First-principles data

W3ReS7Se (P3m1, no. 156), tellurium-on-sulfur substitution (TeS) (site 7 of 7), substitution level 1/21; HSE06+D3(BJ); energy of substitution: 1.56 eV
Hf2Sn, (001)-cut slab, ca. 14 Å thick; WC; DOS within ~0.2 eV of E_F: 1.192 states/eV per atom
chalcopyrite AgGaSe2 (I-42d, no. 122); SOGGA (remark: doubtful: the gap is so narrow that the bands may be inverted); hole conductivity effective mass (directional harmonic mean): 0.097 m_0
Cd5SSe4 (I-4m2, no. 119); PBEsol; bulk modulus B: 54 GPa
TaSi2 (P3212, no. 153), palladium-on-tantalum substitution (PdTa), substitution level 1/9; optPBE-vdW (remark: doubtful: the average over energy may be far from the value at the Fermi level itself, and can even change the other way); DOS within ~0.4 eV of E_F: 0.319 states/eV per atom
Pd6CuIn5 (C2/m, no. 12); HISS; DOS within ~0.4 eV of E_F: 0.288 states/eV per atom
chalcopyrite CuBS2, rhenium-on-copper substitution (ReCu), 10% Re doping; PBEsol (remark: doubtful: differences from other cells or methods may come from unequal k-meshes, smearings or other settings); largest on-site spin moment: 0.754 Bohr magnetons
HfZrAg (P4/nmm, no. 129), neutral oxygen at an interstitial site (O_i), 24-atom host supercell; HSE06; DOS within ~0.4 eV of E_F: 0.624 states/eV per atom
SrLa2 (I4/mmm, no. 139), (110) slab, film thickness 7.9 Å; AM05; DOS within ~0.2 eV of E_F: 1.600 states/eV per atom
Zr2InAl (I4/mmm); PBEsol; E_f: -0.41 eV/atom
Al2NP (Pmc21, no. 26); r2SCAN+D3(BJ)-ATM; hole conductivity effective mass (directional harmonic mean): 0.446 m_0
Cd6Te4SSe (Cm, no. 8); PET-OMat-S (machine-learned potential); volume: 33.4 A^3/atom